compound; symmetry; case; method; result
NbWS4; P-6m2; on the lattice of NbWSe4; rVV10; "mean NN distance 2.509 Å; avg. NN distance at the S site (3 neighbors) 2.509 Å"
Ni3Hg2Ga; P4/mmm; on the lattice of Ni3Zn2Ga; PBE; "mean NN distance 2.476 Å; avg. NN distance at the Hg site (14 neighbors) 2.744 Å"
InSbOF5; C2/m; +4.5% shear strain between [001] and [010]; PBEsol; "mean NN distance 1.982 Å; minimum first-shell distance around F 1.905 Å; longest center-to-vertex distance in the F coordination polyhedron 2.210 Å"
B1 strontium monotelluride; -; +2.4% uniaxial strain along [001], other dimensions held; PBE; "mean NN distance 3.362 Å; minimum first-shell distance around Sr 3.362 Å; longest center-to-vertex distance in the Sr coordination polyhedron 3.442 Å"
Cd2Sn2S2TeSe; Pmm2; on the lattice of Pb2Sn2S2TeSe; PBE; "mean NN distance 2.822 Å; avg. NN distance at the Cd site (6 neighbors) 3.130 Å"
In2NAs; P3m1; -1.5% biaxial strain in the (10-10) plane, other dimensions held; PBEsol; "mean NN distance 2.269 Å; minimum first-shell distance around As 2.518 Å; longest center-to-vertex distance in the As coordination polyhedron 2.613 Å"
TiNbCN; P3m1; on the lattice of TiMoCN; PBE; "mean NN distance 2.175 Å; avg. NN distance at the Nb site (6 neighbors) 2.207 Å"
Te5Se7; P1; +2% biaxial strain in the (001) plane, other dimensions held; PBEsol; "mean NN distance 2.559 Å; minimum first-shell distance around Se 2.467 Å; longest center-to-vertex distance in the Se coordination polyhedron 2.696 Å"
PtPdGeSi; Pm; +2.4% uniaxial strain along [100], other dimensions held; r²SCAN; "mean NN distance 2.460 Å; minimum first-shell distance around Ge 2.509 Å; longest center-to-vertex distance in the Ge coordination polyhedron 2.990 Å"
gadolinium oxyselenide (Gd2O2Se); I4/mmm; on the lattice of Gd2O2Te; PBEsol; "mean NN distance 2.498 Å; avg. NN distance at the Se site (22 neighbors) 3.674 Å"
Ga7AlP3As5; Cm; +3% uniaxial strain along [001], other dimensions held; PBE; "mean NN distance 2.442 Å; minimum first-shell distance around As 2.481 Å; longest center-to-vertex distance in the As coordination polyhedron 2.539 Å"
W4S3Se5; P3m1; +3% biaxial strain in the (0001) plane, other dimensions held; PBE+D3(BJ); "mean NN distance 2.494 Å; minimum first-shell distance around W 2.439 Å; longest center-to-vertex distance in the W coordination polyhedron 2.553 Å"